At the r2SCAN level, a Ga atom (bonded to 5 O; 3.84 Å from the defect) at interstitial H (charge -1; as H on metal; nearest metals Ga at 1.6 Å, Zn at 2.1 Å, Ga at 2.3 Å, Ga at 2.9 Å and Ga at 3.1 Å) in amorphous Ga-Zn-O with Ga:Zn = 2:1 (remark: not checked against measurements; a learned potential made the glass; usually not the lowest form at this charge; includes a lasting rearrangement of the glass; without the cell's charged background, about 0.2 eV higher per unit of positive charge; with the core hole its sign may differ) shows an initial-state Ga 1s binding-energy shift (relative to its element's mean in the defect-free film) of 0.01 eV and an initial-state Ga 1s binding-energy shift (relative to the same atom without the defect) of 0.10 eV.

According to r2SCAN+rVV10, the reaction O-H* + O-ZrCl3* → (O)2ZrCl2* + HCl (later ligand exchange; following O-H* + ZrCl4 → O-ZrCl3* + HCl; the grafted Zr is bonded to one O and two OH of the surface) on hydroxylated hexagonal La₂O₃(0001) surface with 10.0 OH/nm² (slab model with a 1.20 nm² lateral cell) (remark: not checked against measurements; may be largely strain; other bonds change too) has a reaction energy (to the separated products) of 2.41 eV, a reaction energy (to the adsorbed products, before desorption) of 1.50 eV and a desorption energy of the gaseous product of 0.91 eV.

According to RPBE//rev-vdW-DF2, detachment of the CCHCHCHCH ring from Rh(cyclo[CCHCHCHCH])(C₂H₄)₂* on Rh(100), with the ring and Rh(C₂H₄)₂ both remaining adsorbed (remark: an adsorbate's ring lies on the surface, and has nearly left its metal; the saddle has no imaginary mode on a rigid slab) has an activation barrier from the adsorbed reactant of 0.47 eV.

At the DD-PBE0 on HSE06 geometries level, N on O's site next to Y on Hf's site in monoclinic HfO2 [P21/c] (charge +3, spin 1/2, on the O site with 3 Hf at a mean 2.08 Å, about C1 symmetry, nucleus: Hf with 7 O at 2.03 to 2.49 Å, 3.41 Å from the atom with the most spin) (remark: the isotropic part lacks core polarization) shows an isotropic ¹⁷⁷Hf hyperfine coupling a of 7.56 MHz and an axial ¹⁷⁷Hf hyperfine coupling b (A∥ = a + 2b) of 1.19 MHz.

According to ωB97M-V//r2SCAN+rVV10, the etch reaction NiCl2(s) + Hacnac(g) → NiCl(acnac)(g) + HCl(g) (acnac = 4-iminopent-2-en-2-olate) of bulk crystalline NiCl₂ [R-3m] (remark: only r2SCAN+rVV10 has a lab check's verdict; another spin state is close in energy) has an overall reaction energy per atom removed of 2.24 eV.

At the r2SCAN on HSE06 geometries level, Mn on Hf's site in HfSiO4 [I41/amd] (charge +2, spin 5/2, about Cs symmetry, nucleus: Si with 4 O at 1.60 to 1.66 Å, 2.64 Å from the atom with the most spin) (remark: the isotropic part lacks core polarization) shows an isotropic ²⁹Si hyperfine coupling a of -3.64 MHz and an axial ²⁹Si hyperfine coupling b (A∥ = a + 2b) of -0.67 MHz.

According to r2SCAN, a free-standing 1.06 nm diameter [0001] nanowire of Ni2Al3 [P-3m1] (32 atoms per repeat, as Al19Ni13, 300 K, current along the wire, by projection on atomic spheres) has a share of the ballistic conductance (on the undercoordinated atoms) of 70.0 %.

At the HSE06 level, substitutional Bi on the Si site (BiSi) in α-quartz O₂Si [#154] (charge 0, spin 1/2, about C1 symmetry, nucleus: Si with 4 O at 1.59 to 1.63 Å, 1.62 Å from the atom with the most spin) (remark: the isotropic part lacks core polarization) shows a principal ²⁹Si hyperfine value (smallest in size) of 6.38 MHz, a principal ²⁹Si hyperfine value (middle in size) of 9.92 MHz and a principal ²⁹Si hyperfine value (largest in size) of 10.3 MHz.

At the G0W0@r2SCAN + r2SCAN relaxation energies level, Sc on B's site in cubic BAs [F-43m] (remark: less sure for a partly filled d or f shell; a charge may not be stable; not converged with the cell's size; not checked against measurements) shows a transition level above valence band (+1/0) of 0.10 eV.

According to CCSD(T) with measured sublimation enthalpies and rev-vdW-DF2's formation energy of the solid, the reaction 7/3 AlH3(N(CH3)3)(g) + 1/4 [CuCl]4(g) → CuAl2(s) + 1/3 AlCl3(g) + 7/3 N(CH3)3(g) + 7/2 H2(g) has a reaction enthalpy at 298 K of -1.06 eV.

According to rev-vdW-DF2, MoO₂Br₂(ads) on Mo₃Si(110) (Si-term., 3.7 N(CH₃)₂/nm² preadsorbed) (slab area 1.35 × 10⁻¹⁴ cm² per cell) (remark: this method missed its lab check on clean surfaces; the layer rearranges into a higher form than its reference, and a lower one may exist; the search may have missed a lower arrangement of the layer) has an adsorption energy (negative if bound) of -2.63 eV.

According to r2SCAN, Mo on Hf's site at the coherent twin boundary through the cations on (111) in HfN [Fm-3m] (remark: not checked against measurements; the reference site may not be converged) has a segregation energy (on the site nearest the fault plane, negative if bound) of 0.659 eV, a segregation energy (on the lowest site near the fault, negative if bound) of 0.062 eV and a change in the fault energy per 1% of sites (estimated for a dilute random solution) of 12.2 mJ/m².